Computed values

β-Si3N4(10-10) functionalized with NH2 at 4.5/nm² and NH at 4.5/nm², band of the rock of NH2 bonded to Si (2 modes per cell) at the reacting site before the step N-H* + SiMe3(NMe2) → N-SiMe3* + HNMe2, 1.3 nm² cell / rev-vdW-DF2 (remark: such values missed their lab check in r2SCAN+rVV10) / harmonic freq. (intensity-weighted avg.) 921 cm-1
the gas-phase silylation Sc(acac)3 + SiH4 → Sc(SiH3)(acac)2 + Hacac, Hacac: acetylacetone (enol), acac: acetylacetonate / ωB97M-V//ωB97X-D3(BJ) (remark: not checked against measurements) / 298 K reaction enthalpy 247.4 kJ/mol / reaction Gibbs energy ΔrG at 100 °C and 1 bar 222.8 kJ/mol / reaction Gibbs energy ΔrG at 200 °C and 1 bar 216.3 kJ/mol / reaction Gibbs energy ΔrG at 300 °C and 1 bar 209.8 kJ/mol / reaction Gibbs energy ΔrG at 400 °C and 1 bar 203.3 kJ/mol